Calculated properties

| Crystal | Space group | Method | Result |
|---|---|---|---|
| SbAsTeSe2 | No. 160 | r2SCAN shifted to the HSE06 gap + SOC | refractive index at long wavelengths 5.61; electronic permittivity 31.5; refractive index at 589 nm 5.57; birefringence at long wavelengths 0.725; birefringence at 589 nm 1.390; onset of direct absorption at 1 per μm 0.60 eV |
| Sc3Ni4Si4 | No. 71 | DFT (r2SCAN) | plasma frequency 2.72 eV; rms Fermi velocity 3.08 ×10⁵ m/s; resistivity times mean free path 22.6 ×10⁻¹⁶ Ω m²; lowest plasma frequency 2.01 eV; highest plasma frequency 3.32 eV; resistivity times mean free path along best axis 16.9 ×10⁻¹⁶ Ω m² |